YNi12B6 (R-3m), r2SCAN structure / LAK / Sharvin conductance per unit area through the (0001) plane 0.589 ×10¹⁵ S/m² / Sharvin conductance per unit area through the (10-10) plane 0.528 ×10¹⁵ S/m² / Sharvin conductance per unit area through the (11-20) plane 0.519 ×10¹⁵ S/m² / Sharvin conductance per unit area through the (10-11) plane 0.551 ×10¹⁵ S/m²
ZrCu2Cd (Fm-3m), r2SCAN structure / PBEsol + Boltzmann transport with a constant relaxation time (remark: the same calculation in r2SCAN missed its lab check on Hall coefficients for a constant mean free path) / ordinary low-field Hall coefficient RH at 295 K (negative for electrons) 1.03 ×10⁻¹⁰ m³/C
bare (101) surface of anatase TiO2, etch step SOCl2(g) → Cl (on 1 Ti) + SOCl (on 1 O and 1 Ti) (SOCl2 breaking its S-Cl bond), 1.16 nm² supercell / r2SCAN+rVV10 / barrier ZPE correction (referenced to the adsorbed initial state) -0.02 eV / ΔE_ZPE of the transition state vs. separated reactants 0.01 eV / zero-point energy term in the adsorption energy of the pre-reaction complex 0.03 eV / ΔZPE of reaction, from isolated reactants to product 0.03 eV
t-Hf0.5Zr0.5O2:Al (P42/nmc) with 6.25% Al on the cation sublattice and 1.56% charge-compensating V_O on the O sublattice, lattice-matched to the polar phase's (111) plane under -2% biaxial strain, own minimum-energy orientation, cation disorder from a single Hf15Zr15Al2O63 SQS / r2SCAN+rVV10 (remark: not checked against measurements; the tetragonal cell is distorted, and is tetragonal only on average) / calculated bandgap (counting any defect levels) 4.49 eV
isolated neutral In–Te diatomic system, lowest state found, referenced to the free atoms / scalar-relativistic Hartree-Fock (remark: not checked against measurements) / interaction potential at an internuclear distance of 0.35 Å 9397.2 eV / interaction potential at an internuclear distance of 0.4 Å 6556.3 eV / interaction potential at an internuclear distance of 0.45 Å 4772.2 eV / interaction potential at an internuclear distance of 0.5 Å 3554.1 eV / interaction potential at an internuclear distance of 0.6 Å 2023.4 eV / interaction potential at an internuclear distance of 0.7 Å 1183.5 eV
wurtzite AlN (P63mc), Ti on Al's site, charge +1, no free-carrier scattering, 1e20 defects/cm³, averaged over directions / PBEsol (partly with r2SCAN force constants) + T-matrix and Boltzmann transport (remark: the same calculation in r2SCAN missed its lab check on dopants that give free carriers; the defect's scattering is probably a little low) / κL (300 K, defect IFC perturbation only) 264 W m-1 K-1
the aqueous half-reaction [AsO(OH)3] + 2 e⁻ ⇌ [AsO2(OH)]²⁻ + H2O / r2SCAN-D4/SMD//B3LYP-D4 with 12 explicit outer waters (remark: the method's mean absolute error on like measurements is 0.30 V) / standard reduction potential E° versus the standard hydrogen electrode -0.18 V
a-InGaZnO4 at a low density of 5.53 g/cm³, Ga atom (bonded to 4 O; 3.32 Å from the defect) at interstitial H (charge +1; as a hydroxyl; nearest metals Ga at 2.5 Å, In at 2.7 Å, In at 2.7 Å, In at 2.8 Å and Zn at 3.1 Å) / HSE06 on r2SCAN geometries (remark: such values missed their lab check; a learned potential made the glass; the sign means little, as η is near 1) / ⁷¹Ga quadrupolar coupling constant C_Q 17.0 MHz
4H-SiC (P63mc), Ca on C's site, on the 2b site with 4 Si neighbours at a mean 1.88 Å / r2SCAN / r_min(Ca–Si), charge state q = +1 2.42 angstrom / off-centre displacement of the Ca atom at charge +1 0.94 angstrom / r_min(Ca–C), charge state q = -1 2.42 angstrom / off-centre displacement of the Ca atom at charge -1 0.87 angstrom / r_min(Ca–C), charge state q = -2 2.50 angstrom / off-centre displacement of the Ca atom at charge -2 0.84 angstrom
the reaction Al(CH3)Cl* → AlCl* + CH3* on Al-terminated γ-TiAl(110) / optB88-vdW//rev-vdW-DF2 (remark: the same calculation in rev-vdW-DF2 missed its lab check) / energy barrier for the surface reaction from the adsorbed initial state 0.41 eV
gas-phase dissociative electron attachment e⁻ + SnMe3(SiMe3) → SnMe2(SiMe3)⁻ + CH3 / PBE0-D3(BJ)//ωB97X-D3(BJ) (remark: not checked against measurements) / thermochemical onset at 0 K 1.25 eV
oxygen adatom on a free-standing trigonal-prismatic (2H) MoTe2 monolayer / HSE06 (remark: the same atoms are lower as another defect; such sites, shapes and spins missed their lab check) / net atomic charge of O from Bader analysis, charge state -1 -1.10 e
gas-phase Al(CH3)3 + OH → Al(CH2)(CH3)2 + H2O abstraction transition state, S = 1/2 pathway / ωB97X-D3(BJ) / bond-breaking C···H distance 1.44 angstrom / C-H Mayer bond order (breaking bond) 0.44 / d(O–H) of the forming bond 1.22 angstrom / O–H Mayer bond order (forming bond) 0.46
AlH2* → AlH* + H* on Pt(111) / rev-vdW-DF2 (remark: this method missed its lab check; a bond is so stretched that an adsorbate may be little more than its pieces) / energy barrier for the surface reaction from the adsorbed initial state 0.04 eV
beta-silicon nitride, As_{N} center, on N bonded to 3 Si at 1.74 Å on average, magnetization 1 μB per cell at charge -3 and 0 μB per cell at charge -4 / DD-r2SCAN (remark: it has rearranged away from the named sites; one charge is never the lowest (negative U); an unsure charge correction; such values missed their lab check) / energy released on relaxing charge state -3 from the equilibrium geometry of charge state -4 to its own 1.03 eV / mean number of phonons emitted (Huang–Rhys factor) on relaxing in charge state -3 from the charge -4 geometry 38 / ħΩ (charge -3, -3/-4 configuration coordinate) 23 meV / energy released on relaxing charge state -4 from the equilibrium geometry of charge state -3 to its own 1.05 eV / mean number of phonons emitted (Huang–Rhys factor) on relaxing in charge state -4 from the charge -3 geometry 34 / ħΩ (charge -4, -3/-4 configuration coordinate) 26 meV
amorphous HfO2 surface with an F coverage of 6.7 nm⁻², reaction Hf(NMe2)3* + F* + HNMe2(g) → Hf(NMe2)4* + HF(g) at a top Hf atom (originally bonded to 5 F and 1 O), surface unit cell of 1.19 nm² / rev-vdW-DF2//r2SCAN+rVV10 (remark: not checked against measurements; a state may be metastable; one patch of a glass that a learned potential made; the surface is metastable, as it has a lower form) / ligand-uptake reaction energy 2.11 eV
amorphous Ga2O3 with one O atom replaced by F, 3-fold O site, pre-defect bonds to Ga of 1.82/1.87/2.16 Å / HSE06 (remark: a learned potential made the glass; not checked against measurements; one site in one model) / (1+/1-) transition level below the conduction band -0.01 eV
zinc oxide, Ga_{Zn} center, q = +1, w/o free-carrier scattering, directional avg. / r2SCAN + T-matrix and Boltzmann transport (remark: this method missed its lab check on dopants that give free carriers; the defect's scattering is probably a little low) / κ_lat(300 K) at a defect concentration of 1×10¹⁷ cm⁻³ 48.1 W m-1 K-1 / lattice thermal conductivity κL (300 K, 1e18 defects/cm³) 48.0 W m-1 K-1 / phonon contribution to the thermal conductivity at room temperature with 1 × 10¹⁹ defects per cm³ 47.6 W m-1 K-1 / phonon thermal conductivity at room temperature and a defect density of 1 × 10²⁰ cm⁻³ 44.1 W m-1 K-1 / kL (300 K, defect conc. 1e21 cm⁻³) 28.7 W m-1 K-1
one ruthenium atom on an unsupported, defect-free monolayer of 1T-SnS2 / HSE06+rVV10 on r2SCAN+rVV10 geometries (remark: the same calculation in r2SCAN+rVV10 missed its lab check; may not be converged) / adsorption energy at the most stable site, relative to the isolated atom (positive = bound) 4.15 eV / ETS − E_free atom for penetration through the sheet -2.36 eV
alpha-quartz SiO2 (P3221), interstitial H next to interstitial O, in its lowest form at each charge / HSEsol (remark: not checked against measurements) / (0/1-) acceptor level above the valence band 2.76 eV / pressure coefficient of the (0/-1) transition level relative to the valence band maximum 10 meV/GPa / linear pressure coefficient of E_CBM − ε(0/-1) 94 meV/GPa
gas-phase dissociation TiF4(NCMe) → TiF3(NCMe) + F, NCMe: acetonitrile / r2SCAN-D4//ωB97X-D3(BJ) (remark: not checked against measurements) / bond dissociation energy (BDE) at 0 K 5.70 eV
gas-phase reaction Hf(OiPr)4 → HfH(OiPr)3 + Me2CO / ωB97M-V//PBE0-D3(BJ) (remark: not checked against measurements) / enthalpy of reaction at 298 K 206.0 kJ/mol / ΔrG (298 K, 1 bar) 154 kJ/mol / ΔrG (500 K, 1 bar) 116 kJ/mol / ΔrG (700 K, 1 bar) 78 kJ/mol
a free-standing (001) film of 2 cation layers cut from monoclinic (P21/c) ZrO2, with 2 H2O taken up on each face per 27 Å² cell / r2SCAN+rVV10 (remark: not checked against measurements) / mean nearest-neighbor cation–anion distance in cation layer 1 from the surface (two-face average) 2.146 angstrom
first intermediate in the aqueous cleavage of the Si-N bond of Si(CH3)(NH2)2-NHSiH3 (a cluster model of SiCN) by acid hydrolysis with H3O⁺, 3 further explicit waters, etchant at 1 mol/L, associative path; at this point: adduct / ωB97M-V/SMD//B3LYP-D4 / WBI of the Si–N bond to the leaving group 0.78 / IAO partial charge of the central Si 1.65 e / net atomic charge of the leaving N from IAO population analysis -1.18 e / Wiberg index of the Si–O bond just formed 0.38
B on P's site in free-standing monolayer phosphorene / dielectric-dependent range-separated hybrid r2SCAN / thermodynamically stable charge state with the Fermi level at mid-gap 0.00 e / q_max (stable charge states) 0.00 e / most negative stable charge state -1 e
gallium nitride (P6_3mc, No. 186), ordered alloy with In on 1 of 2 Ga sites, wurtzite phase, neutral P3m1 GaInN2 cell with complete (0001) layers of In, sheared on the (10-10) plane in the [-12-10] direction, remaining stresses relaxed to zero / r2SCAN / length of the most stretched Ga–N bond at 17.5% shear strain 2.106 angstrom / length of the most stretched Ga–N bond at 21% shear strain 2.120 angstrom / length of the most stretched Ga–N bond at 24.5% shear strain 2.133 angstrom / length of the most stretched Ga–N bond at 28% shear strain 2.146 angstrom / length of the most stretched Ga–N bond at 31.5% shear strain 2.160 angstrom
Si–N bond rupture upon HF attack on the silicon nitride model compound Si(NH2)(OH)2-NHSiH3 in aqueous media, 3 additional explicit water molecules, 1 M etchant, associative mechanism / r2SCAN-D4/SMD//B3LYP-D4 (remark: this method missed its lab check) / ΔGRC relative to isolated reactants (T = 25 °C) -12.1 kJ/mol / relative Gibbs energy of TS1 (Si-F formation, 25 °C, separated reactants taken as zero) 11.5 kJ/mol / ΔG for forming the first intermediate, an adduct, from the separate reactants at 25 °C -47.9 kJ/mol / ΔG(separated reactants → adduct Int2) at 25 °C -2.7 kJ/mol / Gibbs energy of the third reaction intermediate (adduct) minus the summed Gibbs energies of the individual reactants at 25 °C -17.3 kJ/mol / G_rel of the 4th TS (Si–N bond-breaking step, 25 °C, separated reactants as reference) -9.8 kJ/mol
B-tantalum pentoxide, Cu_{Ta} center / HSE06 (remark: a charge may not be stable; this method missed its lab check) / lowest stable charge state -4 e
gaseous RuOBr, name: bromooxoruthenium / binary-encounter-Bethe (BEB) theory on Hartree-Fock orbitals with an ωB97M-V threshold (remark: not checked against measurements; its ionization threshold is unsure; Hartree-Fock's electronic state may differ from DFT's; a ground state's spin is unsure) / total electron impact ionisation cross-section at 70 eV 9.68 Å² / total electron impact ionisation cross-section at 100 eV 9.47 Å² / total electron impact ionisation cross-section at 200 eV 7.67 Å² / total electron impact ionisation cross-section at 500 eV 4.61 Å² / total electron impact ionisation cross-section at 1000 eV 2.82 Å²
reaction Rh(acac)2* + O* → Rh(acac)* + CH3C(O)2CHC(CH3)O* on Rh(111), acac: acetylacetonate / RPBE//rev-vdW-DF2 (remark: close to its periodic image, so may depend on the cell's size; DFT didn't follow the whole path) / E_act vs. separately adsorbed reactants 1.89 eV
reaction CHCHCHCHCCC* + O* → CCHCHCHCCC* + OH* on the Mo(110) surface / r2SCAN+rVV10//rev-vdW-DF2 (remark: the same calculation in rev-vdW-DF2 missed its lab check) / E_act vs. separately adsorbed reactants 1.42 eV
reaction Ru(Me-amd)2(CO)2* → Ru(CH3NC(CH3)NCH2)(Me-amd)(CO)2* + H* on Ru(0001), Me-amd: N,N'-dimethylacetamidinate / optB88-vdW//rev-vdW-DF2 (remark: the same calculation in rev-vdW-DF2 missed its lab check) / energy barrier for the surface reaction from the adsorbed initial state 0.74 eV / apparent activation energy relative to the gas-phase reactant -2.76 eV